DFT results

Formula & Case & Theory & Remark & Adsorption energy with surface reaction, referenced to the gas-phase molecule (exothermic negative) [eV] \\
\hline
GeH4 adsorbed on bare wurtzite ZnO(10-10) & coverage 0.75 per nm², reacted: split into GeH3 (on O) and H (on Zn), 1 Ge-H bond opened & r2SCAN+rVV10 & not checked against measurements; other products may be lower & -0.98 \\
trisilylamine adsorbed on fluorinated anatase TiO2(101), with 5.2 terminal F and 5.2 bridging F per nm² & coverage 0.86 per nm², reacted: split into Si3NH7F (with F from the surface, on F) and H2 (unbound), 2 Si-H bonds opened and 1 H-H bond formed & RPBE-D3//r2SCAN+rVV10 & not checked against measurements; electrons probably enter the slab's conduction band, so it's sensitive to the cell and method; other products may be lower & -1.39 \\